Calculated properties

Formula & Symmetry & Functional & Calculated band gap [eV] \\
\hline
Cd3Zn2HgO6 & C2/m & TM & 0.00 \\